First-principles data

PBE+U predicts that monoclinic CaMn2F10 (C2, monoclinic) has a formation energy of -2.88 eV per atom.
MACE-MPA-0 (machine-learned potential) predicts that fluorite-type stannic oxide has a formation energy of -1.61 eV per atom. Experiment gives SnO2 (rutile, P42/mnm) a formation enthalpy of -138.8 kcal/mol.